Ac2Ti3O9 [P-3m1], (11-22) surface by r2SCAN -> surface energy 1.04 J/m2
Al5As3S3 [I212121], (031) surface by r2SCAN+rVV10 -> surface energy 0.86 J/m2
RbSc(CO3)2 [No. 148], (0001) face by r2SCAN -> surface energy 0.33 J/m2
MoNiPd [Pmmn], (013) surface, no spin by r2SCAN -> surface energy 2.44 J/m2